Calculated properties

- Au3Cu13 (space group Amm2), neutral interstitial B (B_{i}), 32-site supercell, μ_Au at the Au-rich limit: r²SCAN+D3(BJ) defect formation energy 1.69 eV
- TiCoSi (space group P4/nmm), neutral Co-on-Si antisite (CoSi), pure-element reservoirs, 24-atom supercell: LDA (remark: doubtful: it includes the strain energy of another functional's geometry) defect formation energy 2.35 eV
- CuSO3 (space group C2/m), neutral missing Cu atom (VCu), pure-element reservoirs, 30-atom supercell: r²SCAN+D3(BJ) (remark: doubtful: it includes the strain energy of another functional's geometry) defect formation energy 2.11 eV
- TaNbWCo9 (space group Amm2), neutral W-on-Co antisite (WCo) (next to 8 Co, 2 Nb, 1 Ta and 1 W), pure-element reservoirs, 24-atom supercell: HSE (remark: doubtful: it includes the strain energy of another functional's geometry) defect formation energy 1.00 eV
- CrRu2Co (space group P4/mmm), neutral missing Cr atom (VCr), pure-element reservoirs, 32-atom supercell: GGA-PBEsol defect formation energy 2.45 eV
- Pt2GaSi (space group P2_1/m), neutral Ga-on-Si antisite (GaSi), pure-element reservoirs, 32-atom supercell: rev-vdW-DF2 (remark: doubtful: it includes the strain energy of another functional's geometry) defect formation energy 0.26 eV
- PbCd3SeTe3 (space group Pmm2), neutral Se-on-Te antisite (SeTe) (next to 3 Cd and 1 Pb), pure-element reservoirs, 32-atom supercell: r²SCAN defect formation energy -0.37 eV
- HfTaNbC3 (space group P4mm), neutral missing C atom (VC) (next to 1 Hf, 4 Nb and 1 Ta), pure-element reservoirs, 48-atom supercell: GGA-PBEsol defect formation energy 0.54 eV